Simulation summary

According to RPBE, a sheet of WS2 (two layers, parallel, S over S) has a calculated smallest direct gap of 1.918 eV.

At the LDA level, a two-dimensional structure of Bi2Se2Te (bilayer, one layer rotated by 180°, Se directly above Bi) shows a binding energy of the two layers of 0.291 J/m².

According to PET-OMAD-S (machine-learned potential), ZrMoGe2Si2 (Amm2) has a shear modulus (Hill average) of 87.25 GPa, a Young's modulus (Hill average) of 218.4 GPa, a highest zone-centre vibration of the computed cell of 309.9 cm⁻¹, a Poisson's ratio (Hill average) of 0.252, a longitudinal speed of sound in a polycrystal of 6.139 km/s and a transverse speed of sound in a polycrystal of 3.536 km/s.

According to PBE, ordered Al0.5In0.5P0.5As0.5 (R3m) has a hole mass (harmonic mean over directions) of 0.175 m_e.

At the LAK level, zinc-blende SiGe (F-43m) (1 + 1 superlattice) shows a volume of 22.2 Å³ per atom.

According to PBEsol, Na6ZnSn2 intermetallic (C2/m) has a density of states within about 0.4 eV of the Fermi level of 0.176 states/eV per atom.

Experimentally, LiBr (Fm-3m) has a density of 3464 kg/m³ (298 K) and a = 5.49 Å (298 K). According to PBE, rocksalt lithium bromide (Fm-3m) has a density of 3.446 g/cm³, a mean distance to the nearest neighbour of 2.755 Å, a lattice constant a of 5.511 Å and a mean distance from Br to its 6 nearest neighbours of 2.755 Å.

According to r²SCAN, Al2LaSbO6 (P4/mmm) (2 + 2 superlattice) (remark: doubtful) has a hole mass (harmonic mean over directions) of 1.054 m_e.